Calculated properties

r²SCAN0 predicts that ordered YTa$_{0.5}$Nb$_{0.5}$O$_4$ (#5) has a calculated maximum bandgap in the neighbourhood of the Fermi energy of 6.306 eV and a calculated ε(lowest unoccupied) − ε(highest occupied) of 6.306 eV.

GGA-PBE predicts that S substituting for N (next to 3 Al and 3 Sc) in ScAlN2 (C2/m) (1 in 24) (remark: doubtful: it includes the strain energy of another functional's geometry) has a substitution energy of 2.18 eV.

r²SCAN predicts that MnP (#62) has an electronic density of states near the Fermi level (within about 0.2 eV) of 0.981 states/eV per atom.

SCAN predicts that a neutral W monovacancy (VW) in WO$_3$ (#63) (supercell of 32 atoms) (remark: doubtful: the moment doesn't fit the electron count, so bands are partly filled on this k-mesh) has a M$_{tot}$ per cell of 1.333 μ_B and a largest single-site spin moment (m$_{max}$) of 0.765 μ_B.